{"formula": "amorphous In-Zn oxide (In:Zn = 1:2)", "case": "O atom (bonded to 1 In and 2 Zn; 3.87 Å from the defect) at interstitial H (charge +1; as a hydroxyl; nearest metals Zn at 2.4 Å, Zn at 2.5 Å, In at 2.7 Å, In at 2.7 Å and Zn at 3.0 Å)", "xc": "LAK on r²SCAN geometries", "remark": "such values missed their lab check; a learned potential made the glass", "¹⁷O quadrupolar coupling constant C_Q [MHz]": 3.81}
{"formula": "Ge", "sg": "Fd-3m", "case": "ordered alloy with Bi on 1 of 16 Ge sites, neutral Ge15Bi cell of symmetry F-43m, in tension along [111], other stresses relaxed", "xc": "r2SCAN meta-GGA", "remark": "the structure may change to another form before the highest stress", "elastic strain energy per atom under a tensile strain of 12.5% [meV atom⁻¹]": 100.3, "elastic strain energy per atom under a tensile strain of 15% [meV atom⁻¹]": 138.6, "elastic strain energy per atom under a tensile strain of 17.5% [meV atom⁻¹]": 179.3, "elastic strain energy per atom under a tensile strain of 18.8% [meV atom⁻¹]": 199.6, "elastic strain energy per atom under a tensile strain of 20% [meV atom⁻¹]": 219.3}
{"formula": "Sc-substituted m-phase HfO2 (P21/c) with a Sc cation fraction of 12.5% and a compensating O-vacancy fraction of 3.12%", "case": "epitaxially strained to the (001) plane of the polar phase at 0% biaxial strain, in its own lowest-energy orientation, single Hf28Sc4O62 SQS", "xc": "DFT-LDA", "remark": "not checked against measurements", "mean strain-clamped static permittivity, electronic plus ionic": 16.8, "out-of-plane static permittivity at fixed strain, long axis along the film normal and twofold axis in plane": 14.7, "mean high-frequency relative permittivity": 4.92, "ε_min^S (static, smallest principal value)": 14.4, "second-largest principal static permittivity at constant strain": 17.9, "highest principal static k value at fixed strain": 18.2}
{"formula": "H-capped Si(110) (one H per top Si) after extra H uptake of 3.2 per nm²", "case": "recoil ejection of H from the surface, one trajectory with 4.327 eV imparted along the outward normal to the topmost atom, H, held to the surface by 1 H-Si bond, 1.25 nm² surface cell at 0 K", "xc": "r²SCAN molecular dynamics", "displacement of H along the outward surface normal after 1.93 fs [angstrom]": 0.54, "displacement of H along the outward surface normal after 4.21 fs [angstrom]": 1.06, "displacement of H along the outward surface normal after 7.22 fs [angstrom]": 1.55, "displacement of H along the outward surface normal after 11.19 fs [angstrom]": 2.01, "displacement of H along the outward surface normal after 17.86 fs [angstrom]": 2.55}
{"formula": "alpha-quartz SiO2", "sg": "P3221", "case": "F on O's site next to interstitial H, net spin 0 μB at charge +2 and 1 μB at charge +1, in a metastable form at charge +1", "xc": "HSE06 hybrid DFT", "remark": "one charge is never the lowest (negative U); the pair isn't bound at some charges; such energies were too low in their lab check", "vertical optical transition energy for electron ionization at q = +1 [eV]": 5.91, "E_em for hole capture at q = +1 (vertical, if radiative) [eV]": 1.91}
{"formula": "wurtzite AlN", "sg": "P6_3mc, no. 186", "case": "H_i–Mg_Al, spin magnetic moments of 0 and 1 μB in charge states 0 and -1, respectively, metastable in charge state -1", "xc": "r2SCAN meta-GGA", "remark": "one charge is never the lowest (negative U); one vibration describes it poorly; from an extrapolated curve; such values missed their lab check", "Huang–Rhys factor in charge state -1, starting from the geometry of charge state 0": 29}
{"formula": "a-In-Zn-O (cation ratio In:Zn = 1:1)", "case": "Zn atom (bonded to 4 O; 3.85 Å from the defect) at an O vacancy with one H 2.3 Å away (charge -1; as H on metal; the missing O was bonded to 1 In and 3 Zn; the metals nearest to the vacant site are In at 1.5 Å, Zn at 1.7 Å, Zn at 1.9 Å, Zn at 2.4 Å and Zn at 3.4 Å)", "xc": "r2SCAN meta-GGA", "remark": "not checked against measurements; a learned potential made the glass; it may ionize in a larger cell; metals trap two of the electrons, and in HSE06 such forms are almost never as stable as charge +1; without the cell's charged background, about 0.2 eV higher per unit of positive charge; with the core hole its sign may differ", "initial-state Zn 1s core-level shift (CLS) from the mean Zn binding energy in the defect-free film [eV]": 0.02, "initial-state ΔBE(Zn 1s) vs. the same atom without the defect [eV]": 0.00}
{"formula": "As atom with a dangling bond and two back bonds to Ga near the boundary between Al2O3 and As-terminated (001) GaAs", "case": "0.7 Å into the GaAs from interface 1, the upper As-terminated (001) face of GaAs against Al2O3, total charge 0, reaction: As-H → bare As + H on a nearby anion", "xc": "HSE06 + transition-state theory with a kT/h prefactor", "remark": "one path at one site in one model; not checked against measurements", "decadic logarithm of the forward rate constant in 1/s, corrected for zero-point energy, at 125 °C": -4.8, "decadic logarithm of the forward rate constant in 1/s, corrected for zero-point energy, at 400 °C": 2.7}
{"formula": "isolated Au(ads) on biaxially strained Cu(111) (ε = −3%, compressive)", "xc": "r²SCAN+rVV10", "remark": "this method missed its lab check on metal adatoms", "energy change on adsorbing an isolated atom on the surface (negative if bound) [eV]": -3.379}
{"formula": "gaseous 1,3-cyclohexadiene (chd)", "case": "C atom (bonded to H and 2 C; C-C 1.34 to 1.46 Å; one of 2 alike), in the isolated-molecule limit", "xc": "all-electron r²SCAN ΔSCF on r²SCAN+rVV10 geometries", "C 1s core-level shift with respect to C bound to 4 H atoms in gaseous CH4 [eV]": -0.65}
{"formula": "the reaction Al(EtCp)(CH3)* → Al(CH3)* + (EtCp)* on Al-terminated NiAl(100)", "xc": "rev-vdW-DF2", "Al-C separation at the saddle point for the dissociating bond [angstrom]": 2.40, "magnitude of the TS imaginary frequency with the slab atoms held fixed [1/cm]": 341, "total net Bader charge of the adsorbed species in the TS geometry [e]": -2.15, "ZPVE correction to the forward barrier height [eV]": -0.04}
{"formula": "reaction of CH3C(O)OOH with Si(OH)3(Si(SiH3)3) in water to give CH3COOH and Si(OH)3(OSi(SiH3)3)", "case": "non-ionized species at 1 mol·L⁻¹ in pure water, solvent not modeled explicitly", "xc": "PBE0-D3(BJ)/SMD//B3LYP-D4", "remark": "checked against only a few measurements", "Gibbs free energy change for the reaction at 25 °C [kJ mol⁻¹]": -483.0}